DFT results

formula	space group	system	functional	result
Sm2O2Se	P-3m1	conduction electrons	hybrid DFT (HSE06)	maximum S²σ/τ at 300 K 6.3 ×10¹⁰ W/(m K² s); maximum S²σ/τ at 600 K 18 ×10¹⁰ W/(m K² s); maximum S²σ/τ at 900 K 34 ×10¹⁰ W/(m K² s)
Y2Te2S	Ibam	-	r2SCAN+rVV10	rms atomic displacement of yttrium per Cartesian direction at 0 K 0.043 Å; rms atomic displacement of tellurium per Cartesian direction at 0 K 0.040 Å; rms atomic displacement of sulfur per Cartesian direction at 0 K 0.055 Å
LiBeSb	P6_3mc	temperature: 600 K	DFT (r2SCAN)	median mean free path of heat carriers 16 nm; median speed of heat-carrying phonons 2.5 km s⁻¹; median heat-carrier lifetime 6.6 ps
Ba3Ti2O6	I4/mmm	-	DFT (r2SCAN)	E_f -3.09 eV per atom